DFT results

| formula | theory | remark | result |
|---|---|---|---|
| Al host with Mo solute at T = 550 K | r2SCAN | - | volume increase per atom of solute in solid solution -2.62 Å^3 |
| R3̄m RbDyS₂(0001)/I222 Ag₂BaSnS₄(010) interface | r2SCAN+rVV10 with HSE06 band edges | 4f levels left out | valence band offset ΔE_v (positive if lower in the substrate) 1.01 eV; conduction band offset ΔE_c (positive if lower in the substrate) 2.83 eV |
| Pm3̄m Mg₃NF₃(100)/I4/mmm Ca₄Bi₂O(001) interface | r2SCAN+rVV10 with HSE06 band edges | - | valence band offset ΔE_v (positive if lower in the substrate) -3.24 eV; conduction band offset ΔE_c (positive if lower in the substrate) 1.32 eV |
| P63/mmc Hf3Al3C5(0001) on Fm-3m Ca(111) | r2SCAN+rVV10 | - | ideal work of separation 1.96 J/m^2; shortest interatomic distance across the interface 2.46 Å; work function difference (film minus the substrate) 1.45 eV |